Computed values

SrCaCr4O8 [Immm]
functional: r²SCAN
largest spin moment on one atom: 2.890 μB

Li2HgV3O8 [P-1]
functional: r²SCAN
largest spin moment on one atom: 1.870 μB

Li2MnVF7 [Imma]
functional: r²SCAN
largest spin moment on one atom: 4.610 μB

Y2Mn2S7 [Fd-3m], spins ferromagnetic
functional: HSE06
largest spin moment on one atom: 3.461 μB